Computed values

bare (100)-oriented silicon surface with asymmetric dimers in a primitive (2×2) pattern, surface Si atom (bonded to 3 Si, and to C of the adsorbate; 0.3 Å below the adsorbate-free surface's top heavy atom) beside intact adsorbed RuCp2, coverage 0.85 per nm²
functional: r2SCAN+rVV10
remark: partly dissociated, with a bond stretched by over 18%
minimum Si–Si bond length: 2.35 Å
longest Si–Si bond length: 2.36 Å
d(Si–C_ads): 1.91 Å